Simulation summary

| Formula | Symmetry | Functional | Volume [Å³/atom] |
|---|---|---|---|
| La3CoO | Pnma | r²SCAN | 23.0 |
| CsPuO4 | P21/c | r²SCAN | 18.5 |